With DFT-r2SCAN, we obtain for m-HfO2 (112) twin boundary (remark: not checked against measurements; a lower structure may exist) a work of separation relative to the crystal's relaxed free surfaces of 2.21 J m-2.
Calculations on rock-salt-structured MgO with Mg-site Be substitution (1 in 16 f.u.) ((001) film at -2% biaxial strain, space group Cm, pseudocubic axes a ≤ b, single domain at 0 K and fixed strain) with DFT-PBEsol (remark: the same calculation in r2SCAN+rVV10 missed its lab check; r2SCAN+rVV10 misses the rise in permittivity seen in real (Be,Mg)O films) yield a ⟨ε_s⟩ of 10.8, a static k value in the film thickness direction of 12.8, an ε_s along a of 9.83, a static permittivity in the b direction of 9.83 and a c-axis static dielectric constant of 12.8.